Mo1 Se1 Te3 W1 in Pm / rev-vdW-DF2 / lattice constant a 6.014 Å / lattice constant b 3.476 Å / lattice constant c 13.95 Å / density 8.447 g/cm³ / mean distance to the nearest neighbour 2.640 Å / β of the conventional cell 90.01 °
Si2 Ti1, thin film exposing the (001) face, about 7 Å thick, with tantalum in place of the outermost silicon / DFT (PBEsol) / mean distance to the nearest neighbour 2.578 Å / height between the outermost atoms 6.245 Å / distance from a replaced site to the nearest atom of the rest of the film 2.644 Å
Ba3CaZr4O12 in P-42m / SevenNet-l3i5+D3(BJ) (machine-learned potential) / highest zone-centre vibration of the computed cell 792.8 cm⁻¹
C6 Si5 Sn1 in P3m1 / DFT (PBEsol) / lattice constant a 3.158 Å / lattice constant c 15.57 Å
Li1 Ta1 Zr1 in P6₃/mmc / optB88-vdW / density of states within about 0.2 eV of the Fermi level 1.466 states/eV per atom
Li4 O1 S3 in P3m1 / DFT (PBEsol) (remark: doubtful: the cell and its end members may not have kept one structure) / energy of mixing from LiO and LiS in the P63/mmc structure 45.73 meV/atom
C1 Ta1, thin film exposing the (001) face, about 9 Å thick, with hafnium in place of the outermost tantalum / DFT (PBEsol) / density of states within about 0.2 eV of the Fermi level 0.255 states/eV per atom
Ge1 N4 Si1 Sn1 in Cc / PET-OMAD-S (machine-learned potential) / bulk modulus 181 GPa
As2 Ta1 in C2/m / DFT (PBEsol) / volume 18 Å³/atom
Cd1 F1 N1 Zn1 in P3m1, (112̄0) surface, 8.5 Å slab / SevenNet-0 (machine-learned potential) / surface energy 0.4 J/m2
Pt1 Ru2 in Immm, (001) surface, 12.4 Å slab / DFT-LDA / density of states within about 0.2 eV of the Fermi level 1.472 states/eV per atom
Cd1 Se2 Te2 Zn3 in Cmm2 / DFT (PBE) (remark: doubtful) / mean electronic relative permittivity 8.542
α-quartz SiO₂ in P3₁21, (0001) surface, 5.5 Å slab / HSE06@PBE / electron affinity 4.2 eV; vs measured: SiO2 (phase not stated): electron affinity 0.9 eV
As1 Ga3 Sb2 in P3m1, (112̄0) surface, 6.3 Å slab / DFT (PBEsol) / ionization energy 4.8 eV
Fe1 Ga3 in P4₂/mnm, (001) surface, 6.6 Å slab / DFT (PBEsol) (remark: doubtful: it includes the strain energy of another functional's geometry) / surface energy 1.9 J/m2
CsNaCl2 in R-3m, (11-20) surface, 11.1 Å film / PBEsol+D3(BJ) (remark: doubtful: it includes the strain energy of another functional's geometry) / surface energy 0.3 J/m2